Relaxed structures from a DFT study of the reaction AlH3(N(CH3)3)* → AlH2(N(CH3)3)* + H* on Al/Ni-terminated NiAl(110) precovered with 3.2 PF3 per nm²

They can include metastable forms and reference structures, such as a clean host or a free molecule. Learned potentials proposed many of the starting structures, and made any amorphous part.

A slab (Al32F9Ni32P3), relaxed in rev-vdW-DF2 with the first 32 atoms held:
76
Lattice="9.9787 0 0 -3.3262 9.408 0 0 0 25" pbc="T T F"
Ni 0 0 6
Al 2.495 0 6
Ni 4.989 0 6
Al 7.484 0 6
Al -0.832 2.352 6
Ni 1.663 2.352 6
Al 4.158 2.352 6
Ni 6.652 2.352 6
Ni -1.663 4.704 6
Al 0.832 4.704 6
Ni 3.326 4.704 6
Al 5.821 4.704 6
Al -2.495 7.056 6
Ni 0 7.056 6
Al 2.495 7.056 6
Ni 4.989 7.056 6
Al 0.832 1.176 8.037
Ni 3.326 1.176 8.037
Al 5.821 1.176 8.037
Ni 8.316 1.176 8.037
Ni 0 3.528 8.037
Al 2.495 3.528 8.037
Ni 4.989 3.528 8.037
Al 7.484 3.528 8.037
Al -0.832 5.88 8.037
Ni 1.663 5.88 8.037
Al 4.158 5.88 8.037
Ni 6.653 5.88 8.037
Ni -1.663 8.232 8.037
Al 0.832 8.232 8.037
Ni 3.326 8.232 8.037
Al 5.821 8.232 8.037
Al 2.497 0.003 10.035
Al 4.155 2.348 10.036
Ni 1.65 2.36 10.021
Ni 8.309 4.707 10.049
Ni 4.994 7.051 10.049
Ni 1.674 9.398 10.021
Al 7.5 0.02 10.08
Ni 9.972 0.012 10.057
Ni 6.658 2.34 10.056
Al 9.133 2.334 10.083
Al 0.845 4.726 10.08
Ni 3.314 4.706 10.056
Al 5.831 4.718 10.081
Al 2.482 7.037 10.083
Al 7.476 7.045 10.08
Ni 0.014 7.054 10.057
Ni 0.003 3.536 11.946
Ni 3.332 8.238 11.945
Ni 3.324 1.173 11.974
Ni 4.97 3.5 11.953
Ni -1.639 8.266 11.953
Al 0.869 1.183 12.142
Al 5.774 1.169 12.134
Al 2.504 3.483 12.136
Al 7.481 3.52 12.087
Al -0.834 5.888 12.086
Al 4.153 5.874 12.087
Al 5.831 8.231 12.086
Al 0.826 8.271 12.141
Ni 8.313 1.175 12.257
Ni 1.664 5.88 12.257
Ni 6.654 5.88 12.261
P 8.281 1.133 14.339
P 1.638 5.849 14.339
P 6.631 5.838 14.343
F 6.942 1.458 15.123
F 2.312 4.649 15.127
F 7.227 4.585 15.114
F 0.25 5.824 15.109
F 5.247 5.894 15.117
F 5.3 9.194 15.105
F 9.236 2.08 15.172
F 2.296 7.026 15.165
F 7.372 6.955 15.176
